First-principles data

formula & case & theory & remark & quadrupole coupling C_Q of ¹⁷O [MHz] \\
\hline
non-crystalline InGaZnO₄ & O atom (bonded to 3 In and 1 Zn; 2.67 Å from the defect) at an O vacancy (charge 0; the missing O was bonded to 2 In, 1 Ga and 1 Zn; nearest metals In at 2.1 Å, Zn at 2.2 Å, In at 2.3 Å, Ga at 2.4 Å and Zn at 3.3 Å) & HSE06 on r2SCAN geometries & such values missed their lab check; a learned potential made the glass & -1.68 \\